| formula | symmetry | case | method | result |
|---|---|---|---|---|
| Ti$_{2}$YS (titanium yttrium sulfide) | #160 | - | r2SCAN+SOC | mean density of states in a window of roughly ±0.2 eV centred on E$_{F}$ 1.157 states/eV per atom; mean magnitude of the group velocity on the Fermi surface 1.774 10⁵ m/s |
| GeSi7C2 | R3m | -3% biaxial strain in the (0001) plane, other dimensions held | AM05 | mean density of states in a window of roughly ±0.2 eV centred on E$_{F}$ 0.164 states/eV per atom |
| LaNi$_{2}$B$_{2}$C | #139 | - | r2SCAN+rVV10 | mean density of states in a window of roughly ±0.2 eV centred on E$_{F}$ 0.359 states/eV per atom |
| TaCo$_{2}$P$_{2}$ (tantalum cobalt phosphide) | #164 | - | r2SCAN meta-GGA | mean density of states in a window of roughly ±0.2 eV centred on E$_{F}$ 0.506 states/eV per atom |
| SrAuCuSi2 | I-4m2 | - | DFT-LDA | mean density of states in a window of roughly ±0.2 eV centred on E$_{F}$ 0.315 states/eV per atom |
| TiTaN (titanium tantalum nitride) | #123 | - | HSE06 hybrid DFT | mean density of states in a window of roughly ±0.2 eV centred on E$_{F}$ 0.226 states/eV per atom; mean magnitude of the group velocity on the Fermi surface 4.718 10⁵ m/s |
| CuAsS | Pmn21 | - | r2SCAN+rVV10 | mean density of states in a window of roughly ±0.2 eV centred on E$_{F}$ 0.330 states/eV per atom |
| Ti-Cu-Al compound TiCuAl | #71 | in the unit cell of TiAuAl | vdW-DF-cx | mean density of states in a window of roughly ±0.2 eV centred on E$_{F}$ 0.976 states/eV per atom |
| Ba-Co-Ga compound Ba$_{2}$CoGa | #160 | uniaxial strain ∥ [11-20]: -0.5% | r2SCAN+rVV10 | mean density of states in a window of roughly ±0.2 eV centred on E$_{F}$ 1.183 states/eV per atom; elastic strain energy 0.019 meV per atom; longitudinal stress in uniaxial tension (+) or compression (−) -0.059 GPa |
| Zr-Ti-Cu compound Zr$_{4}$TiCu | #123 | - | rMS-RPBEl | mean density of states in a window of roughly ±0.2 eV centred on E$_{F}$ 1.235 states/eV per atom |
| Ca-La-Ir compound CaLa$_{2}$Ir | #160 | under an applied pressure of 6 GPa | optB88-vdW | mean density of states in a window of roughly ±0.2 eV centred on E$_{F}$ 1.169 states/eV per atom; mean magnitude of the group velocity on the Fermi surface 2.539 10⁵ m/s |
| 1T-NbTe$_{2}$ | - | uniaxial strain ∥ [1-100]: -1% | rev-vdW-DF2 | mean density of states in a window of roughly ±0.2 eV centred on E$_{F}$ 0.691 states/eV per atom; mean magnitude of the group velocity on the Fermi surface 4.209 10⁵ m/s; elastic strain energy 0.735 meV per atom; longitudinal stress in uniaxial tension (+) or compression (−) -0.878 GPa |
| Nb2W5 | R-3m | +1% biaxial strain in the (0001) plane | DFT (PBEsol) | mean density of states in a window of roughly ±0.2 eV centred on E$_{F}$ 0.388 states/eV per atom; elastic strain energy 4.243 meV per atom; mean in-plane stress (negative in compression) 4.310 GPa |
| MoTa3 | Immm | at 8 GPa | r2SCAN meta-GGA | mean density of states in a window of roughly ±0.2 eV centred on E$_{F}$ 0.861 states/eV per atom; mean magnitude of the group velocity on the Fermi surface 5.035 10⁵ m/s |
| trigonal BaSi$_{2}$ | - | - | HSE06 hybrid DFT | mean density of states in a window of roughly ±0.2 eV centred on E$_{F}$ 0.203 states/eV per atom; mean magnitude of the group velocity on the Fermi surface 6.092 10⁵ m/s |
| rock-salt SnAs | Fm-3m | at 1 GPa | DFT (PBEsol) | mean density of states in a window of roughly ±0.2 eV centred on E$_{F}$ 0.308 states/eV per atom; mean magnitude of the group velocity on the Fermi surface 15.23 10⁵ m/s; Hill shear modulus 36.75 GPa; E$_{Hill}$ 95.38 GPa; elastic tensor component C$_{11}$ 172.9 GPa; elastic tensor component C$_{12}$ 31.33 GPa |